Computed values

strontium sulfide (Sr2S3) (space group I41md, #109) / r2SCAN meta-GGA / density: 3.571 g/cm³ / mean distance to the nearest neighbour: 2.621 Å / lattice constant a: 5.755 Å / lattice constant c: 15.24 Å / mean distance from Sr to its 5 nearest neighbours: 3.019 Å